First-principles data

Crystal & Case & Theory & Remark & Momentum-transfer cross section (at 100 eV) [Å²] & Momentum-transfer cross section (at 300 eV) [Å²] & Momentum-transfer cross section (at 1000 eV) [Å²] & Momentum-transfer cross section (at 3000 eV) [Å²] \\
\hline
free pair of neutral helium and zirconium atoms & lowest-lying state found, classical elastic scattering, repulsive part of the interaction, vs. relative kinetic energy & scalar-relativistic Hartree-Fock & not checked against measurements & 1.67 & 0.819 & 0.315 & 0.108 \\
an isolated pair of neutral N and K atoms & lowest electronic state found, classical scattering by the repulsive part of the potential, by centre-of-mass energy & scalar-relativistic r2SCAN & not checked against measurements & 2.02 & 1.17 & 0.499 & 0.196 \\